Simulation summary

compound; space group; system; functional; remark; mean electron effective mass [electron masses]
CsBa2AsBr2; P-6m2; -; PBE; -; 0.30
B3NP2; Imm2; -; PBE; -; 0.38
TiHf3O8; I-42m; -; PBE; -; 2.94
Cs3HI2; P4/mmm; -; r2SCAN+D3(BJ); -; 0.80
CuRb5Se3; P-62m; +3% biaxial strain in the (11-20) plane; PBEsol; doubtful: the gap is so narrow that the bands may be inverted; 0.20
Sr4As2O; I4/mmm; -; WC; -; 0.25
Ga3Al3Sb3Bi2As; Cm; at 1.5 GPa; LDA; doubtful; 0.15
AlGa5N6; R3; -1.6% biaxial strain in the (0001) plane; r2SCAN+rVV10; -; 0.22
SrCaAsI; Pmm2; -0.5% biaxial strain in the (001) plane; PBEsol; -; 0.27
inverse spinel Ga2MgO4; Imma; +2.25% uniaxial strain along [001]; PBEsol; doubtful: the differences between the cells may be largely numerical noise or rounding; 0.25
ZrSiO4; C2; -; PBE; -; 0.81
Ga5P2As3; R3m; +1.5% uniaxial strain along [11-20]; PBE+D3(BJ); -; 0.06
AlGa2In2P5; C2; C2 order; PBEsol; doubtful: it relaxed to a cell whose proportions differ from the given one's by over 8%; 0.15
Ga3Al2P5; I-4m2; -; WC; -; 0.31
ZrHfS4; -; 2D form, +1.5% biaxial strain in its plane; PBE; doubtful; 0.55
MgCaNF; I-4m2; -; PBE; -; 0.25